Computed values

## Mo (bcc) sigma-5 (310)[001] symmetric tilt boundary containing W, substituting for Mo 1.2 Å from the boundary plane, one solute atom per 0.78 nm²
DFT-r2SCAN results
remark: this method missed its lab check
impurity segregation energy with respect to the substitutional position in bulk Mo (negative = attractive): 0.13 eV